Within r2SCAN on r2SCAN+rVV10 geometries, a free-standing (010) slab of polar orthorhombic (Pca21) HfO2 with 6 cation layers (polar axis c, 2×1 cell, bare, doped with 1 Si for Hf per 53 Å² cell, dopants in the second cation layer at the face with the higher vacuum level before doping) (remark: not checked against measurements) is found to have a solution energy (taking up α-cristobalite and giving off monoclinic HfO2) of 0.707 eV per Si and a change on doping in the vacuum-level step (face with the higher vacuum level before doping minus face with the lower vacuum level before doping) of -0.27 eV.
a free-standing (001) film of 6 cation layers cut from antipolar orthorhombic (Pbca) Hf0.5Zr0.5O2 (indexed on a 10.0 × 5.2 × 5.1 Å cell, Hf and Zr in alternate planes, bare, doped with 1 Si for Hf per 53 Å² cell, dopants in the middle layers) was studied in LDA on r2SCAN+rVV10 geometries (remark: not checked against measurements), where its solution energy (taking up α-cristobalite and giving off monoclinic HfO2) equals 1.743 eV per Si and its magnitude of the change on doping in the vacuum-level step equals 0.02 eV.
a P-3m1 hexagonal La2O3 (0001) film, free-standing, 6 cation layers (indexed on a 3.9 × 3.9 × 6.1 Å cell, 2×2 cell, bare, doped with 1 Si for La and 1 N for O per 53 Å² cell, dopants in the middle layers) was studied in one-shot HSE06 on r2SCAN+rVV10 orbitals and geometries (remark: not checked against measurements), where its solution energy (taking up α-cristobalite and NH3 and giving off hexagonal La2O3 and H2O) equals 3.221 eV per Si.
Within r2SCAN+rVV10, a free-standing (101) film of 6 cation layers cut from tetragonal (P42/nmc) ZrO2 (indexed on a 3.6 × 3.6 × 5.2 Å cell, with 2 H2O taken up on each face, doped with 1 Si for Zr per 45 Å² cell, dopants in the second cation layer) (remark: not checked against measurements) is found to have a solution energy (taking up α-cristobalite and giving off monoclinic ZrO2) of 0.571 eV per Si.